Computed values

When chalcopyrite cadmium germanium arsenide in #122 (ε_[110] = +1.5%, uniaxial) is calculated with DFT-r2SCAN, the lowest optical phonon at the zone centre (negative if imaginary) is 47.04 cm⁻¹.

We ran PET-OMAD-S (machine-learned potential) on Al2 As1 Ga1 P2 in #156 (ε_[112̄0] = +2%, uniaxial) and found that its mean lattice thermal conductivity at 300 K is 34.60 W/(m K), its lattice thermal conductivity across the c axis at 300 K is 38.69 W/(m K), its lattice thermal conductivity along the c axis at 300 K is 26.44 W/(m K) and its mean lattice thermal conductivity at 300 K with a single isotope of each element is 35.04 W/(m K).

We ran DFT-HSE06 on Pd2 Ti1 in #139 (ε_[100] = +2%, uniaxial) (remark: without LO-TO splitting) and found that its highest zone-center phonon frequency is 215 cm-1.

We ran PET-MAD-S 1.6 (machine-learned potential) on Cu1 F2 Li4 N1 in #71 and found that its formation energy is -1.62 eV/atom.

We ran DFT-PBEsol on Ag1 Ba2 Cu1 N1 in #123 (remark: without LO-TO splitting) and found that its highest zone-center phonon frequency is 649 cm-1.

When ordered CdS₀.₂₅Se₀.₇₅ in #160 ((0001) plane strained biaxially by +2%, remaining dimensions unchanged) is calculated with DFT-r2SCAN (remark: without LO-TO splitting), the highest zone-center phonon frequency is 262 cm-1.

When ScBi2SbS6 in P1 (-1.2% uniaxial strain along [001]) is calculated with DFT-HSE06, the calculated band gap is 2.35 eV.

When Cu2 Mg2 O5 Zn1 in #44 is calculated with DFT-r2SCAN, the volume is 11.6 Å³/atom.